{"formula": "amorphous SiO2 with a surface OH concentration of 4.1 × 10¹⁴ cm⁻²", "case": "etch step (*O)SiF3 + HBr(g) → *OH + SiBrF3(g) (HBr breaking the last Si-O back bond; once the site has reacted with 2 HF), four-coordinate Si site, Si-F = 1.56/1.57/1.57 Å and Si-O = 1.60 Å in the initial state, 1.60 Å bond dissociates, 1.45 nm² periodic cell", "xc": "rev-vdW-DF2//r2SCAN+rVV10", "remark": "not checked against measurements; a better way to the gas may need less; one patch of a glass that a learned potential made; one site of one small amorphous model; the surface is metastable, as it has a lower form", "desorption energy of the gas-phase product [eV]": 0.36}